DFT results

We ran PBE on alpha-quartz GeO2 (P3121) (+1.5% uniaxial strain along [11-20], other dimensions held) and found that its energy relative to the unstrained cell is 0.509 meV/atom and its uniaxial stress, positive in tension is 0.882 GPa.